Task: estimate the r2SCAN + SOC result for Ca2SiS4 [P21/m].
Answer: VB spin splitting 0.00 meV, valence-band spin-splitting constant 0.00 eV Å, conduction-band spin splitting 0.00 meV and CB spin-splitting coefficient α 0.00 eV Å

Q: What does r2SCAN + SOC give for monoclinic LaC₂IO₆ [C2/c, No. 15]?
A: The VB spin splitting is 0.00 meV, the valence-band spin-splitting constant is 0.00 eV Å, the conduction-band spin splitting is 0.00 meV and the CB spin-splitting coefficient α is 0.00 eV Å.

Task: estimate the r2SCAN + SOC result for cubic RbCaIrH₆ [F4̄3m, No. 216].
Answer: VB spin splitting 470 meV, conduction-band spin splitting 0.00 meV and CB spin-splitting coefficient α 0.10 eV Å

Task: estimate the r2SCAN + SOC result for AgI2 [P-1].
Answer: VB spin splitting 0.00 meV, valence-band spin-splitting constant 0.00 eV Å, conduction-band spin splitting 0.00 meV and CB spin-splitting coefficient α 0.00 eV Å

Q: What does r2SCAN + SOC give for monoclinic CaAg₂TiF₈ [P2/m, No. 10]?
A: The VB spin splitting is 0.00 meV, the valence-band spin-splitting constant is 0.00 eV Å, the conduction-band spin splitting is 0.00 meV and the CB spin-splitting coefficient α is 0.00 eV Å.

Q: What does r2SCAN + SOC give for orthorhombic Zn₄Ta₂O₉ [Pbcn, No. 60]?
A: The VB spin splitting is 0.00 meV, the valence-band spin-splitting constant is 0.00 eV Å, the conduction-band spin splitting is 0.00 meV and the CB spin-splitting coefficient α is 0.00 eV Å.

Task: estimate the r2SCAN + SOC result for zavaritskite (bismuth oxyfluoride).
Answer: VB spin splitting 0.00 meV, valence-band spin-splitting constant 0.00 eV Å, conduction-band spin splitting 0.00 meV and CB spin-splitting coefficient α 0.00 eV Å

Q: What does r2SCAN + SOC give for orthorhombic LiCa₂TcN₄ [Pmn2₁, No. 31]?
A: The VB spin splitting is 5 meV and the conduction-band spin splitting is 0.00 meV.

Q: What does r2SCAN + SOC give for orthorhombic K₂HgBr₄ (potassium tetrabromomercurate) [Pbam, No. 55]?
A: The VB spin splitting is 0.00 meV, the valence-band spin-splitting constant is 0.00 eV Å, the conduction-band spin splitting is 0.00 meV and the CB spin-splitting coefficient α is 0.00 eV Å.

Q: What does r2SCAN + SOC give for hexagonal Ca₆AlN₅ [P6₃/mcm, No. 193]?
A: The VB spin splitting is 0.00 meV, the valence-band spin-splitting constant is 0.00 eV Å, the conduction-band spin splitting is 0.00 meV and the CB spin-splitting coefficient α is 0.00 eV Å.

Task: estimate the r2SCAN + SOC result for monoclinic TlNbO₄ [P2/c, No. 13].
Answer: VB spin splitting 0.00 meV, valence-band spin-splitting constant 0.00 eV Å, conduction-band spin splitting 0.00 meV and CB spin-splitting coefficient α 0.00 eV Å

Task: estimate the r2SCAN + SOC result for monoclinic Cs₄Tc₆S₁₃ [C2/c, No. 15].
Answer: VB spin splitting 0.00 meV, valence-band spin-splitting constant 0.00 eV Å, conduction-band spin splitting 0.00 meV and CB spin-splitting coefficient α 0.00 eV Å

Task: estimate the r2SCAN + SOC result for triclinic C₁₂H₁₈BrN₄O₃Re [P1̄, No. 2].
Answer: VB spin splitting 0.00 meV, valence-band spin-splitting constant 0.00 eV Å, conduction-band spin splitting 0.00 meV and CB spin-splitting coefficient α 0.00 eV Å

Task: estimate the r2SCAN + SOC result for monoclinic KLaP₄O₁₂ (potassium lanthanum tetraphosphate) [P2₁, No. 4].
Answer: VB spin splitting 4 meV, valence-band spin-splitting constant 0.06 eV Å and conduction-band spin splitting 7 meV

Task: estimate the r2SCAN + SOC result for FrH2I [Pmmn].
Answer: VB spin splitting 0.00 meV, valence-band spin-splitting constant 0.00 eV Å, conduction-band spin splitting 0.00 meV and CB spin-splitting coefficient α 0.00 eV Å

Task: estimate the r2SCAN + SOC result for orthorhombic K₂PtP₂ [Cmcm, No. 63].
Answer: VB spin splitting 0.00 meV, valence-band spin-splitting constant 0.00 eV Å, conduction-band spin splitting 0.00 meV and CB spin-splitting coefficient α 0.00 eV Å